Calculated properties

Formula & Case & Functional & Remark & Infrared intensity per cell for polarization perpendicular to the surface [km/mol] \\
\hline
otherwise hydrogen-terminated Ge(110) surface & band of the bend of GeH bonded to three Ge (the lower in wavenumber of 2 such; one mode per cell) at the reacting site after the step GeH3* → GeH* + H2(g) (at two bonded surface atoms (Ge-GeH3 and Ge-H)), cell area 1.4 nm² & rev-vdW-DF2 & not checked against measurements; the product may have lower forms & 0.8 \\